Simulation summary

half-monolayer (2×1) phase of O in triply coordinated sites on Mo(110), surface Mo atom (bonded to O and 10 Mo, and to O and C of the adsorbate; 1.1 Å below the adsorbate-free surface's top heavy atom) beside intact adsorbed MeCHO, coverage 0.89 per nm²
functional: r2SCAN on r2SCAN+rVV10 geometries
net Bader charge of the molybdenum atom in the ground state: 0.72 e
Bader atomic charge q(Mo) in the core-hole final state, hole charge counted: 0.26 e